First-principles data

When KCuMoS4 (P4/n) is calculated with HSE06, the computed smallest direct gap is 2.21 eV.